B2GP-PLYP-D3(BJ)//ωB97X-D3(BJ) gives the vapor-phase elimination of atomic F from AsF2Cl to give AsFCl (remark: not checked against measurements) a bond dissociation energy at 0 K of 4.70 eV.
r2SCAN-D4//ωB97X-D3(BJ) gives the gas-phase dissociation Cr(acac) → Cr + acac (acac: acetylacetonato) (remark: not checked against measurements) a bond dissociation energy at 0 K of 3.35 eV.